Calculated properties

Gallium incorporated on the silicon sublattice neighboring gallium incorporated on the silicon sublattice (GaSi–GaSi) in 4H-SiC (4H polytype, charge -1, spin 1/2, on the hexagonal site of Si and the hexagonal site of Si, about Cs symmetry, nucleus: Si with 4 C at 1.82 to 1.90 Å, 1.82 Å from the atom with the most spin) was studied in r²SCAN on HSE06 geometries (remark: the isotropic part lacks core polarization), where its isotropic part of the ²⁹Si hyperfine tensor equals 19.3 MHz and its b(²⁹Si) (A∥ = a + 2b) equals -0.12 MHz.